Computed values

compound; space group; functional; result
Br6CaKPm; P-31c, #163; r²SCAN+rVV10; "dNN(Pm–Br) 2.87 angstrom; dNN(Ca–Br) 2.88 angstrom; dNN(K–Br) 3.24 angstrom"
Br6HgNpRb2; R-3, #148; r²SCAN+rVV10; "dNN(Np–Br) 2.76 angstrom; dNN(Hg–Br) 3.39 angstrom; dNN(Rb–Br) 3.51 angstrom"
AcCe2Rb3S6; C2/m, #12; r²SCAN+rVV10; "dNN(Ce–S) 2.89 angstrom; dNN(Ac–S) 2.99 angstrom; dNN(Rb–S) 3.31 angstrom"
ordered Rb0.5Li0.5AcO2; Cmcm, #63; r2SCAN; "dNN(Li–O) 1.95 angstrom; dNN(Ac–O) 2.40 angstrom; dNN(Rb–O) 3.22 angstrom"